- (0001)-cut slab of B4 (wurtzite, P63mc) GaN with 6 cationic layers and vacuum on both sides, 2 by 2 cell, the positive face taking up 4 Cl⁻ and the negative face the same number of H⁺ for every 35 Å²: r2SCAN on r2SCAN+rVV10 geometries (remark: not checked against measurements; the relaxation didn't fully converge; unsure, as the film's gap is nearly or fully closed in r2SCAN+rVV10; includes the effect of the field from its faces' net charge) excess energy per surface area (mean of both faces, relative to the crystal and free HCl at 0 K) 0.174 J/m², energy relative to the bulk wurtzite (P63mc) phase and free HCl at 0 K 31.7 meV per cation, energy change from the bare film (per pair of charges put on the faces, taking up HCl, negative if favorable) -3.424 eV
- a free-standing (111) film of 5 cation layers cut from cubic P-43m HfO2, with 4 H2O taken up on each face per 44 Å² cell: LDA on r2SCAN+rVV10 geometries (remark: not checked against measurements; the film left that phase as it relaxed, and what it became depends on the search) excess energy per surface area (mean of both faces, relative to the crystal and free H2O at 0 K) -0.877 J/m², energy relative to the bulk monoclinic (P21/c) phase and free H2O at 0 K -115.3 meV per cation
- a free-standing (111) film of 5 cation layers cut from cubic (Fm-3m) ZrO2, with 2 H2O taken up on each face per 45 Å² cell: one-shot HSE06 on r2SCAN+rVV10 orbitals and geometries (remark: not checked against measurements; the film left that phase as it relaxed, and what it became depends on the search) excess energy per surface area (mean of both faces, relative to the crystal and free H2O at 0 K) -0.044 J/m², energy relative to the bulk monoclinic (P21/c) phase and free H2O at 0 K 162.2 meV per cation
- isolated slab with 8 metal-atom layers built from bulk ferroelectric Pca21 Hf0.5Zr0.5O2 in the (011) orientation, P ∥ c, alternating Hf/Zr planes, ε_biaxial = +1.5%, clean: LDA on r2SCAN+rVV10 geometries (remark: not checked against measurements; includes the effect of the field from its faces' net charge; it may have no barrier to the lower form; only metastable) excess energy per surface area (mean of both faces, relative to the equally strained crystal) 1.993 J/m², energy relative to the bulk monoclinic (P21/c) phase without strain 681.0 meV per cation
- (0001)-cut slab of B4 (wurtzite, P63mc) ZnO with 6 cationic layers and vacuum on both sides, uncovered surfaces: PBEsol on r2SCAN+rVV10 geometries (remark: not checked against measurements; the relaxation didn't fully converge; unsure, as the film's gap is nearly or fully closed in r2SCAN+rVV10; includes the effect of the field from its faces' net charge; it may have no barrier to the lower form; only metastable) excess energy per surface area (mean of both faces, relative to the crystal) 1.656 J/m², energy relative to the bulk wurtzite (P63mc) phase 311.4 meV per cation